monoclinic B₂F₄ (tetrafluorodiborane) [P2₁/c] by HSE06+D3 -> calculated band gap 6.72 eV
YIn2Ga3O9 [P63cm] by hybrid DFT (HSE06) -> calculated band gap 3.73 eV
tetragonal ScCoGa₂Al₁₁ [P4mm], spin-orbit: if heavy by DFT (r2SCAN) -> electrical resistivity of a square nanowire 8 nm wide at 300 K (r2SCAN, with any SOC correction) 15.1 μΩ cm
cubic Be₆Si₅O₁₂ [I4̄3m] by DFT (r2SCAN) -> net magnetic moment μ 0.00 μB per atom
tetragonal NiZn by r²SCAN-L -> net magnetic moment μ 0.00 μB per atom
triclinic B₂O₃NH₃ [P1] by DFT (r2SCAN) -> theoretical density 2.01 g/cm³, ΔE vs. competing phases 32 meV per atom, E_coh 5.22 eV per atom
cubic Ba₆HfO₈ [Fm3̄m], temperature: 300 by Boltzmann equation in PET-MAD, on a structure that the potential relaxed and DFT didn't -> isotropic average of the lattice thermal conductivity κ_l at 300 K from MLP-based BTE calculations 1.63 W m⁻¹ K⁻¹, phonon thermal conductivity in the direction of highest conductivity at 300 K from Boltzmann transport calculations with an ML potential 1.63 W m⁻¹ K⁻¹, lattice contribution to the thermal conductivity at 300 K, minimized over direction (Boltzmann equation, ML interatomic potential) 1.63 W m⁻¹ K⁻¹, κ_L anisotropy (max/min) at 300 K from the phonon BTE with an ML potential 1.00, average isotopically pure lattice thermal conductivity at 300 K (BTE, machine-learning potential) 1.64 W m⁻¹ K⁻¹, phonon ⟨Γ/ω⟩ at 300 K (MLIP, BTE) 6.88 %
Ti2Be3Si [P63/mmc] by DFT (r2SCAN) -> net magnetic moment μ 0.28 μB per atom
orthorhombic YCuO₃ [Pnma] by r²SCAN+U -> calculated blueshift of the optical absorption onset from the electronic band gap 0.16 eV, birefringence at 589 nm 0.294, refractive index n (λ = 589 nm) 2.16
antifluorite dipotassium monoxide [Fm3̄m] by DFT (r2SCAN) -> enthalpy of formation -1.17 eV per atom; vs lab value: formation enthalpy = -361.5 kJ/mol, or -1.249 eV/atom (298 K)
tetragonal NbVZn₄Ga₂ [P4/mmm] by DFT (r2SCAN) -> enthalpy of formation -0.24 eV per atom
tetragonal Zn₂GeSe₄ [I4̄2m] by an optimally tuned hybrid with spin-orbit coupling -> calculated band gap 2.83 eV
rhombohedral NaSbTeSe [R3m], temperature: 900, bands: hse06, carriers: holes, doping: 19 by AMSET without the carriers' screening of phonons (r²SCAN's bands fitted to HSE06's, with spin-orbit coupling) -> AMSET-calculated hole mobility μ_h at 900 K 4 cm²/Vs, AMSET-calculated p-type mobility at 900 K along the axis with the second-highest mobility 6 cm²/Vs, relative contribution of polar optical phonons to hole scattering in the pure crystal at 900 K 91 %, polar optical phonon scattering rate of holes in the pure crystal at 900 K 442.7 per ps, μ_h (p = 10¹⁹ cm⁻³, 900 K, AMSET) 4 cm²/Vs, electrical conductivity σ computed with AMSET for 10¹⁹ cm⁻³ hole doping at 900 K 7 S/cm
rhombohedral Zr₂B₂N [R3̄m] by DFT-PBEsol -> net magnetic moment μ 0.00 μB per atom
GaAlO3 [P63/mmc], temperature: 300, grain: 20, mass of: Al, mass: 69.7 by Boltzmann equation in r²SCAN, with Al's mass set to 69.7 -> relative coherence contribution to the lattice thermal conductivity at 300 K (BTE, r2SCAN, one element's mass changed) 3.28 %, r2SCAN BTE 4ph share of heat-carrying phonon scattering at T = 300 K with mass substitution on one element 3.6 %, phonon mean free path at 50% cumulative lattice thermal conductivity at 300 K (BTE, r2SCAN, one element's mass changed) 22.2 nm, κ_L along a at 300 K (BTE, r2SCAN, one element's mass modified) 13.40 W m⁻¹ K⁻¹, κ_L along b at 300 K (r2SCAN, phonon BTE, modified mass for one element) 13.40 W m⁻¹ K⁻¹, phonon thermal conductivity in the c direction at 300 K from the BTE with r2SCAN force constants and one element assigned a different mass 12.16 W m⁻¹ K⁻¹
ScHfN2 [Pmmn] by DFT (r2SCAN) -> theoretical density 9.13 g/cm³, ΔE vs. competing phases 7 meV per atom, E_coh 7.13 eV per atom, electronic density of states at the Fermi level N(E_F) 0.21 per eV per atom